Computed values

The reaction Ge-Se + HBr → Ge-Br + H-Se of one molecule with one Ge-Se bond in amorphous GeSe2 (at one 2.5 Å bond picked for a low transition state, with the attacked Ge bonded to 3 Se, and the leaving Se to 2 Ge at an angle of 93° to the bond, in the product) was studied in r2SCAN+rVV10 (remark: a learned potential made the glass), where its Ge–Se distance (attacked atom to leaving atom) equals 3.46 Å, its Ge(attacked)–Br(molecule) distance equals 2.49 Å, its distance between the Br of the molecule and the transferred H equals 2.30 Å and its d(Se_leaving–H_transferred) equals 1.50 Å.